Crystal & Symmetry & System & Method & Remark & Result \\
\hline
a-Ga$_2$O$_3$ & - & O atom (bonded to 3 Ga; 3.08 Å from the defect) (the higher in coupling of 2 such) at interstitial H (charge -1; as a hydroxyl; nearest metals Ga at 2.4 Å, Ga at 2.6 Å, Ga at 2.6 Å, Ga at 2.7 Å and Ga at 2.8 Å) & r2SCAN & such values missed their lab check; a learned potential made the glass; metals trap two of the electrons; includes a lasting rearrangement of the glass & nuclear quadrupole coupling constant C_Q of ¹⁷O 4.40 MHz; quadrupolar asymmetry 0.46 \\
abstraction reaction PtCl2(CO)2 + GeH3 → PtCl(CO)2 + GeH3Cl in the gas phase & - & - & PW6B95-D3(BJ)//ωB97X-D3(BJ) & the same calculation in ωB97M-V missed its lab check on transition metals' reaction enthalpies; strong spin-orbit coupling is left out & H(products) − H(reactants) at 298 K -90.0 kJ/mol \\
dissociation of Ru(acac)3* into Ru(acac)2* and acac* on Ru(0001) with 15.7 preadsorbed Zn atoms per nm² & - & 1.59 nm² cell, acac: acetylacetonate & harmonic transition-state theory on r²SCAN+rVV10//rev-vdW-DF2 & the same calculation in rev-vdW-DF2 missed its lab check on clean surfaces' barriers; DFT didn't follow the whole path; may be too fast, as any rise to the separated fragments isn't counted & decadic logarithm of the forward rate coefficient in s⁻¹ at 200 °C 7.1; decadic logarithm of the forward rate coefficient in s⁻¹ at 300 °C 7.9; decadic logarithm of the forward rate coefficient in s⁻¹ at 400 °C 8.4; log10 of the reactive sticking coefficient at 300 °C -5.6 \\
Ge interstitial in a-Zr$_2$Al$_2$O$_7$ & - & charge state +1, ground-state site in each structural model, averaged over models & r2SCAN & a learned potential made the glass; charge or spin leaves the guest in some cells & QTAIM charge of Ge 1.11 e; spin moment of the whole cell (N↑ − N↓) 1 μB \\
clean (100)-oriented TiN surface & - & C atom (bonded to 3 H and Si) of intact adsorbed SiMeCl3, surface concentration Γ = 0.86 nm⁻² & r²SCAN+rVV10 & at best metastable, as a reacted form is lower & r(C-H) 1.09 Å; r(C-Si) 1.88 Å; height h above the top non-H atom of the adsorbate-free slab 2.9 Å \\
Ga vacancy near the SiO$_2$ interface on both polar faces of GaN & - & in GaN, 6.0 Å from interface 1 (GaN (0001), Ga face, against SiO$_2$), 4 N neighbours & HSE06 & one site in one model; this method missed its lab check & isotropic part of the 14N hyperfine tensor at the atom with the largest spin, charge state -1 19.1 MHz \\
P on Si's site with added H near the interface of nitrided SiO2 on the polar faces of 4H-SiC & - & d = 5.8 Å into 4H-SiC, interface 1, 4H-SiC (0001) (Si face)/nitrided SiO$_2$ & r2SCAN & one site in one model; a metastable level in HSE06; the same calculation in HSE06 missed its lab check & ε(+1/0) − E$_{VBM}$, 4H-SiC 0.83 eV \\
3C-SiC & F-43m & Mg on Si's site, net spin 3 μB at charge +1 and 2 μB at charge 0 & HSE06 & such energies were too low in their lab check & vertical emission energy for radiative electron capture at charge state +1 1.41 eV; vertical electron photoionization energy of the defect in charge state 0 2.07 eV; vertical emission energy for radiative capture of a hole by the defect in charge state 0 0.16 eV; optical ionization energy (vertical) for hole detrapping from charge +1 0.82 eV \\
polar orthorhombic (Pca21) HfO2 with Al on 6.25% of the cation sites and H on 3.12% of the anion sites & - & stress-free, one quasi-random Hf30Al2O62H2 cell, uniform polarization reversal with oxygen crossing the cation planes, through Pbcm & PBEsol & not checked against measurements & ferroelectric switching barrier 165.7 meV per formula unit; energy of the switched state referenced to the as-built state, dopants staying on the same sites 35.5 meV per formula unit; half of the polarisation reversal 2P_s along the c-axis 73.3 μC cm⁻² \\
Nb (niobium) & Im$\bar{3}$m, #229 & manganese interstitial defect & optB86b-vdW on r²SCAN geometries & not checked against measurements & solution energy of Mn relative to bulk Mn 2.45 eV \\
SiH$_3$N(CH$_3$)$_2$* → SiH$_2$N(CH$_3$)$_2$* + H* step on PtSi(011) with Si termination, axes b < a < c, and 17.7 Pt per nm² preadsorbed & - & surface cell area 1.58 nm² & harmonic transition-state theory on RPBE//rev-vdW-DF2 & the saddle has no imaginary mode on a rigid slab; may be too fast, as any rise to the separated fragments isn't counted & log10 of the reactive sticking coefficient at 300 °C -5.1 \\
OsSi & Pm-3m & free-standing 0.56 nm diameter [110] nanowire, 8 atoms per repeat, as Os4Si4, 300 K, current along the wire & r2SCAN & not checked against measurements; magnetic here, unlike the bulk, perhaps spuriously & ballistic conductance for a Fermi level shift of -0.2 eV 2.18 G₀; ballistic conductance for a Fermi level shift of -0.1 eV 1.77 G₀; ballistic conductance for a Fermi level shift of +0.1 eV 2.54 G₀; ballistic conductance for a Fermi level shift of +0.2 eV 2.73 G₀ \\
ZrSiO$_4$ (zirconium silicate) & I4$_1$/amd, #141 & vacancy–fluorine defect pair (V$_{\mathrm{Si}}$–F$_{\mathrm{O}}$), charge 0, spin 1/2, about Cs symmetry, nucleus: Si with 4 O at 1.62 to 1.64 Å, 3.38 Å from the atom with the most spin & PBEsol on HSE06 geometries & the isotropic part lacks core polarization & ²⁹Si isotropic hf coupling (A$_{xx}$ + A$_{yy}$ + A$_{zz}$)/3 0.38 MHz; axial component b of the ²⁹Si hyperfine tensor (A∥ = a + 2b) -0.35 MHz \\
H* on Si-terminated tetragonal WSi$_2$(112) with additional Si preadsorbed at a coverage of 14.5 nm⁻² & - & surface cell area 1.24 nm² & rev-vdW-DF2 & the surface itself rearranges; the search may have missed a lower arrangement of the layer & net QTAIM charge on the adsorbate -0.62 e; work function change upon adsorption, ΔΦ -0.02 eV; highest unscaled harmonic adsorbate frequency ω$_{max}$ 2045 cm-1 \\
amorphous Ga-Zn-O with Ga:Zn = 1:2 & - & Ga atom (bonded to 4 O; 3.00 Å from the defect) at interstitial H (charge +1; as a hydroxyl; nearest metals Zn at 2.2 Å, Ga at 2.5 Å, Zn at 2.5 Å, Zn at 2.9 Å and Ga at 3.0 Å) & LAK on r²SCAN geometries & such values missed their lab check; a learned potential made the glass & C_Q(⁷¹Ga) -12.2 MHz \\
a-In$_2$O$_3$ & - & O atom (bonded to 4 In; 2.63 Å from the defect) at an O vacancy holding one H (charge +1; as H on metal; the missing O was bonded to 4 In; nearest metals In at 2.3 Å, In at 2.4 Å, In at 2.5 Å, In at 2.6 Å and In at 3.5 Å) & LAK on r²SCAN geometries & such values missed their lab check; a learned potential made the glass & nuclear quadrupole coupling constant C_Q of ¹⁷O -1.66 MHz \\